DFT results

| compound | case | functional | remark | charge state stable throughout the band gap of InAs [e] |
|---|---|---|---|---|
| In dangling-bond defect (2 As + 2 O backbonds) at the Al2O3/InAs(001) interface with In termination | depth 1.0 Å in InAs from interface 1, upper cation-terminated InAs(001)/Al2O3 interface | TASK | one site in one model; shallow levels aren't counted | 1 |